Formula, Symmetry, Theory, Computed band gap [eV]
Hf₃SbTe₃, "P6₃/m, hexagonal", DFT-PBEsol, 0.0